Computed values

[Cd(H₂PO₄)₂(H₂O)₄] in water, octahedral, singlet, ligand bound by 2 phosphoryl O, protonated at phosphoryl O ×4; ligand, in any protonation state: phosphate by B3LYP-D4/C-PCM with no outer waters -> shortest bond length from Cd to the ligand's phosphoryl O 2.293 Å, longest bond length from Cd to the ligand's phosphoryl O 2.345 Å, shortest bond length from Cd to water 2.333 Å, longest bond length from Cd to water 2.390 Å
[Cd(C₂H₅O₇P₂)(H₂O)₄]⁻ anion in water, octahedral, singlet, ligand bound by 2 phosphoryl O, protonated at alcohol O and phosphoryl O; ligand, in any protonation state: 1-hydroxyethane-1,1-diphosphonate by B3LYP-D4/C-PCM with no outer waters -> shortest bond length from Cd to the ligand's phosphoryl O 2.256 Å, longest bond length from Cd to the ligand's phosphoryl O 2.318 Å, shortest bond length from Cd to water 2.349 Å, longest bond length from Cd to water 2.375 Å